RuAl20Y11O48 in F222 by r²SCAN -> formation enthalpy -3.5 eV per atom
Cr2PtO8 in C2/m by r²SCAN+D4 -> formation enthalpy -1.4 eV per atom
pyrochlore yttrium iridate by r²SCAN -> formation enthalpy -2.3 eV per atom
TiCr2O5 in C2/c by HSE -> formation enthalpy -2.6 eV per atom
AlSbO4 in Cmmm by r²SCAN -> formation enthalpy -2.3 eV per atom
NiRh3B3 in R-3 by r²SCAN -> formation enthalpy -0.3 eV per atom
YIn24Al7N32 in P1 by r²SCANh -> formation enthalpy -0.4 eV per atom
Fe10Tm9Ge10 in Immm by r²SCAN -> formation enthalpy -0.6 eV per atom
InGe in F-43m by r²SCAN+rVV10 -> formation enthalpy 0.3 eV per atom
NaYPO4F in C2/m by HSE -> formation enthalpy -3.1 eV per atom
La8Ba3SbF32 in P1 by PBE0 -> formation enthalpy -4.1 eV per atom
Zr3Ba2S8 in C2/m by r²SCAN+rVV10 -> formation enthalpy -2.0 eV per atom
DyRh3Si2 in P6/mmm by r²SCAN -> formation enthalpy -1.1 eV per atom
nickel digermanide in Cmce by revTPSS -> formation enthalpy -0.2 eV per atom
GaCrV6 in I4/mmm by r²SCAN -> formation enthalpy -0.1 eV per atom
ScMgIr2 in P4/mmm by r²SCAN -> formation enthalpy -0.8 eV per atom
Mn3SiO4F2 in Pnma by r²SCAN+U -> formation enthalpy -2.7 eV per atom
Co8FeHf3 in R-3m by r²SCAN -> formation enthalpy -0.2 eV per atom
Cd3Te2S in Cc by r²SCAN+rVV10 -> formation enthalpy -0.6 eV per atom
LaFeGe in P-1 by r²SCAN -> formation enthalpy -0.4 eV per atom
Sc6Pt5Ga in Cmmm by r²SCAN -> formation enthalpy -1.2 eV per atom
Bi3Zr2Hf in Cmcm by r²SCAN -> formation enthalpy -0.4 eV per atom
Sr2GeN2 in P42/mbc by r²SCAN -> formation enthalpy -0.8 eV per atom
CaLa2SnO6 in R3 by r²SCAN -> formation enthalpy -3.0 eV per atom
GaZn2Ti3 in Cmmm, no spin by r²SCAN -> formation enthalpy -0.3 eV per atom
Ba3SbBO3 in P63/mmc by r²SCAN+rVV10 -> formation enthalpy -2.6 eV per atom
GaCdCuS3 in Cm by HSE06+D3 -> formation enthalpy -0.7 eV per atom
CaLaCrVO6 in Pc by r²SCAN -> formation enthalpy -3.1 eV per atom
La16MnPd31B32C16 in I-42m by r²SCAN -> formation enthalpy -0.6 eV per atom
IrLa4 in Pbcm, no spin by r²SCAN -> formation enthalpy -0.4 eV per atom
MoNbO4 in Cmmm by r²SCAN -> formation enthalpy -2.4 eV per atom
BaRbP in Pnma by HSE -> formation enthalpy -0.8 eV per atom